DFT results

crystal, symmetry, theory, remark, result
orthorhombic intermetallic BaAg2Ga6, "Immm, no. 71", DFT (r2SCAN), -, "unscreened Drude plasma frequency ħω_p 4.47 eV; minimum principal-axis bare plasma energy ħω_p,min 3.86 eV; lowest plasmon excitation energy 11.87 eV; −ε_1/ε_2 at 633 nm 0.02; fraction of incident sunlight absorbed by an opaque specimen 40 %; visible light transmission (VLT) through a 10 nm film 15 %"
monoclinic RbAcSiS4, "P21/m, no. 11", r2SCAN+rVV10, -, hole effective mass along b 0.32 m_e; m_h* at 18° from [10−1] 40 m_e
Ti5Ta2Nb, Fmm2, DFT (r2SCAN), -, absorptive part of the interband relative permittivity at 0.5 eV 90; absorptive part of the interband relative permittivity at 0.75 eV 69; absorptive part of the interband relative permittivity at 1 eV 48; absorptive part of the interband relative permittivity at 1.25 eV 30; absorptive part of the interband relative permittivity at 1.5 eV 23; absorptive part of the interband relative permittivity at 2 eV 18
hexagonal GeNb4Se8, "P63/mmc, no. 194", hybrid DFT (HSE06), -, calculated band-gap energy 0.00 eV
orthorhombic Mg2NiIrAs2 (magnesium nickel iridium arsenide), "Ibam, no. 72", DFT (r2SCAN), -, absolute value of the spin moment μ_S at the Ni site (SOC included) 0.29 μ_B
CsCl-type TbCd, -, DFT (r2SCAN), -, reflectivity (450 nm) 47 %; reflectivity (550 nm) 48 %; reflectivity (633 nm) 50 %; reflectivity (650 nm) 51 %
tetragonal intermetallic Fe3Ni4Al, "I4/mmm, no. 139", DFT (r2SCAN), -, second-order elastic constant C11 242 GPa; second-order elastic constant C12 145 GPa; second-order elastic constant C13 157 GPa; second-order elastic constant C33 274 GPa; second-order elastic constant C44 114 GPa; second-order elastic constant C66 135 GPa
triclinic HgTiCl3 (mercury titanium chloride), "P-1, no. 2", hybrid DFT (HSE06), -, calculated minimum direct energy gap 0.66 eV; calculated E_gap with SO coupling 0.54 eV
trigonal Ba3NiOs2O9 (barium nickel osmium oxide), "P-3m1, no. 164", r2SCAN+U, -, calculated band-gap energy 1.15 eV
tetragonal intermetallic Pt3Ag, "P4/mmm, no. 123", DFT (r2SCAN), -, ⟨ε_2^inter⟩ (800–2500 nm) 57
monoclinic intermetallic Ti4Nb2Bi, "C2, no. 5", DFT (r2SCAN), -, atomic volume 18.6 Å^3/atom
Mn4FeRh5, P4/mmm, DFT (r2SCAN), "metallic, and in good metals electrons carry most of the heat", bulk modulus divided by modulus of rigidity 2.06; longitudinal sound velocity 5.74 km/s; transverse elastic wave velocity v_t 3.12 km/s; average acoustic velocity 3.48 km/s; θ_D 432 K; minimum lattice thermal conductivity 1.2 W m⁻¹ K⁻¹